First-principles data

PBEsol predicts that the band of the antisymmetric Si-H stretch of SiH2 bonded to C and Si (one mode per cell) at the reacting site after the step SiH3CH3(g) → SiH2CH3* + H* (at an adatom and the nearest rest atom (bare Si and bare Si)) on clean Si(111)-2×2 with adatoms (1.5 nm² surface cell) (remark: the product may have lower forms) has a harmonic wavenumber of 2118 cm-1.
rev-vdW-DF2 gives the band of the symmetric C-H stretch of CH2 bonded to two C (one mode per cell) at the reacting site after the step O-H* + Ru(EtCp)(dmpd) → O-Ru(EtCp)* + Hdmpd (dmpd = 2,4-dimethylpentadienyl) on α-cristobalite SiO2(101) with 4.9 single silanols per nm² (1.6 nm² cell) (remark: such values missed their lab check in r2SCAN+rVV10; the product may have lower forms) a harmonic wavenumber of 2898 cm-1.
HSE06 at r2SCAN's lattice gives the N_O-C_Al associate in alpha-alumina (space group R3̄c, No. 167) (charge -2, C1 symmetry, local vibrational mode: the only one, mainly a stretch of C-N) (remark: its lab check passed, but had no case like this) a harmonic wavenumber of 1853 cm-1.
rev-vdW-DF2 gives the band of the Si-N stretch of NH2 bonded to Si (mixed with the motion of the slab's own bonds; one mode per cell) at the reacting site after the step N-H* + Hf(NEtMe)4 → N-Hf(NEtMe)3* + HNEtMe on β-Si₃N₄(0001) functionalized with NH₂ at 6.0/nm² and NH at 6.0/nm² (1.5 nm² surface cell) (remark: such values missed their lab check in r2SCAN+rVV10; the product may have lower forms) a harmonic wavenumber of 834 cm-1.
RPBE at r2SCAN's lattice gives the Hᵢ-O_C associate in 4H-silicon carbide (4H polytype, charge +1, C1 symmetry, local vibrational mode: the highest of 4, mainly a stretch of Si-H) (remark: the structure may be metastable in r2SCAN; rough, as the stretch pulls hard on its neighbours) a harmonic wavenumber of 2081 cm-1.
rev-vdW-DF2 predicts that the band of the wag of NH2 bonded to two Hf (mixed with the twist of NH2 bonded to two Hf; 4 modes per cell) on aminated monoclinic HfO2(001), with 3.8 bridging NH2 and 3.8 bridging OH per nm² (1.1 nm² surface cell) (remark: such values missed their lab check in r2SCAN+rVV10) has a harmonic wavenumber (intensity-weighted mean) of 706 cm-1.
r²SCAN gives a Nᵢ center in wurtzite gallium nitride (space group P6₃mc, No. 186) (charge -1, Cs symmetry, local vibrational mode: the 3rd highest of 5) a harmonic wavenumber of 863 cm-1 and a harmonic wavenumber (¹⁵N in place of ¹⁴N at the defect's N) of 838 cm-1.
RPBE at r2SCAN's lattice gives the Hᵢ-C_O associate in c-indium oxide (charge +1, C1 symmetry, local vibrational mode: the 2nd highest of 6, a bend or wag of H across its bond to C) a harmonic wavenumber of 1237 cm-1.
ωB97X-D3(BJ) predicts that gaseous SbH2Br⁺ (doublet, rearranged, cation of: bromodihydridoantimony) has a harmonic wavenumber (mode 1 of 6 in ascending order) of 171 cm-1, a harmonic wavenumber (mode 2 of 6 in ascending order) of 190 cm-1, a harmonic wavenumber (mode 3 of 6 in ascending order) of 475 cm-1, a harmonic wavenumber (mode 4 of 6 in ascending order) of 664 cm-1, a harmonic wavenumber (mode 5 of 6 in ascending order) of 2049 cm-1 and a harmonic wavenumber (mode 6 of 6 in ascending order) of 2616 cm-1.